| compound | space group | case | method | remark | result |
|---|---|---|---|---|---|
| Ag4AuPd | C2/m, no. 12 | - | PBEsol | - | average volume per atom 16.3 Å³/atom |
| RhSrPF | P4/nmm, no. 129 | S_P, site fraction 1/8 | BLYP | - | N(E) within ~0.4 eV of EF 0.366 states/eV per atom |
| SnTi2S2SeTe3 | P1, no. 1 | - | r²SCAN+D3(BJ) | - | formation energy -0.83 eV atom⁻¹ |
| Al5Mg7Ba | Cm, no. 8 | neutral V_Al (next to 3 Al and 7 Mg), 26-atom simulation cell | r2SCAN | - | N(E) within ~0.4 eV of EF 0.372 states/eV per atom |
| Au2TlKTe2 | P-3m1, no. 164 | (11-20) slab, 9.3 Å slab | HSE06 | doubtful: it includes the strain energy of another functional's geometry | γ_surf 0.21 J m⁻² |
| CoRu5 | P-3m1, no. 164 | Ni_Co, with 16.7% nickel | PBEsol | doubtful | net μ_spin per cell 5.439 μB |
| Sn3Au3Sr | Pmmn, no. 59 | neutral V_Au (6-fold site), 28-atom simulation cell, with respect to the elemental phases | PBEsol | - | E_f 0.76 eV |
| Rh2Cu | P-3m1 | neutral Cu-on-Rh antisite, 27-atom cell | optPBE-vdW | - | N(E) within ~0.4 eV of EF 1.204 states/eV per atom |
| MgSbSe2Br | C2/m, no. 12 | - | SevenNet-0 (machine-learned potential) | - | Hill-averaged shear modulus GH 9.28 GPa; VRH-averaged elastic modulus E 23.65 GPa; isotropic Poisson ratio (VRH) 0.274; longitudinal sound velocity vl (polycrystalline) 2.569 km s⁻¹; transverse sound velocity vt of the polycrystalline aggregate 1.433 km s⁻¹; θD from elastic constants 156.1 K |
| Au5Pd4 | - | film with its surfaces parallel to the (001) planes, ≈12-Å-thick layer, film plane {100} in the underlying cubic frame, outermost Au exchanged for Cu | HSE06 | - | workfunction 4.84 eV |
| Ga5AgMg4 | P4/mmm, no. 123 | - | PET-MAD-S 1.6 (machine-learned potential) | - | formation energy -0.09 eV atom⁻¹ |
| Al3InAs3Sb | R3m, no. 160 | (11-20) slab, 4.2 Å slab | PBEsol | - | electron affinity χ 3.77 eV |
| TaCrSr2O6 | I4/m, no. 87 | Rb_Sr, site fraction 1/8 | r2SCAN | not the ground state | net μ_spin per cell 11 μB; maximum local spin moment 2.330 μB |
| Hf6FeNi | I4/mmm | (100) surface, 6.7 Å film | HSE06 | doubtful: it includes the strain energy of another functional's geometry | γ_surf 1.82 J m⁻² |
| Pb4S3Se | R-3m, no. 166 | neutral Se_S (site 2 of 2), 32-atom simulation cell | LDA | - | calculated width of the largest electronic gap close to EF 0.236 eV; calculated highest occupied to lowest unoccupied eigenvalue gap 0.236 eV |
| BiAlCd2O6 | R3, no. 146 | - | HSE06 | doubtful | calculated width of the largest electronic gap close to EF 2.326 eV |
| wurtzite GaAs | P63mc, no. 186 | In_Ga, site fraction 1/18 | r2SCAN | - | a 4.011 Å; lattice constant c 6.615 Å; ⟨dNN⟩ (dopant site, 4-fold coordination) 2.596 Å; relative change in mean atomic volume 1.317 % |
| VGa4 | Im-3m | - | r2SCAN | - | N(E) within ~0.4 eV of EF 0.560 states/eV per atom; spin polarisation of the electronic states near the Fermi level -21.17 %; maximum local spin moment 0.671 μB |
| In7As2Sb5 | P1 | - | r2SCAN | - | a 4.546 Å; cell length b 10.16 Å; lattice constant c 11.14 Å |
| NiIrSr2O6 | I4/m, no. 87 | - | r2SCAN | doubtful | net magnetization 0.50 Bohr magnetons per atom |
| Nb4GeSe8 | P-1, no. 2 | - | GFN1-xTB (tight binding) | - | N(E) within ~0.4 eV of EF 0.791 states/eV per atom |
| AlGa7Te3Se5 | P3m1, no. 156 | Br_Se (site 2 of 5), site fraction 1/15 | MACE-MPA-0+D3(BJ) (machine-learned potential) | - | substitution energy E_sub 0.30 eV |
| Sn3ScMg2 | - | film with its surfaces parallel to the (100) planes, thickness ≈ 9 Å, indexed as {110} in the underlying tetragonal cell, Cd substituted for the outermost Mg | PBEsol | doubtful | N(E) within ~0.2 eV of EF 0.620 states/eV per atom |
| Ni3PdPt | C2/m, no. 12 | - | r2SCAN | - | N(E) within ~0.4 eV of EF 1.013 states/eV per atom; spin polarisation of the electronic states near the Fermi level -65.83 %; maximum local spin moment 0.945 μB |